Calculated properties

HSE06 ΔSCF on r²SCAN+rVV10 geometries predicts that a C atom (in CH3AlCl; bonded to 3 H and Al) of reacted AlMe2Cl (split into CH3AlCl (on O) and CH3 (on Si)) on amorphous SiO2 with 4.1 F per nm² (coverage 0.69 per nm²) (remark: not checked against measurements; one small patch, and a learned potential made the glass; the surface is metastable, as it has a lower form; other products may be lower) has a C 1s BE shift from the vapor-phase Me2AlCl value for C with bonds to 3 H and Al of -0.52 eV.